Simulation summary

BaCrTeO$_6$ (C2, #5) by DFT-r2SCAN => elastic tensor component C$_{11}$ 225 GPa, elastic tensor component C$_{12}$ 97.6 GPa, elastic tensor component C$_{13}$ 53.4 GPa, elastic tensor component C$_{22}$ 211 GPa, elastic tensor component C$_{23}$ 50.6 GPa, elastic tensor component C$_{33}$ 117 GPa
AgSn$_3$Te$_4$ (P2/c, #13) by r2SCAN+rVV10 => plasma frequency 3.22 eV, square root of the mean-square Fermi velocity 5.12 ×10⁵ m/s, ρλ 26.0 ×10⁻¹⁶ Ω m², minimum plasma frequency 3.15 eV, largest principal value of ω$_p$ 3.36 eV, ρλ along the most favorable axis 24.4 ×10⁻¹⁶ Ω m²
ZnAl (Cm, #8) by DFT-r2SCAN => Bader partial charge averaged over Zn sites -0.36 e, Bader partial charge averaged over Al sites 0.36 e
TaV$_2$P (Cmcm, #63) by DFT-r2SCAN => real permittivity ε′ at 633 nm 3.2, dielectric loss factor ε″ at 633 nm wavelength 25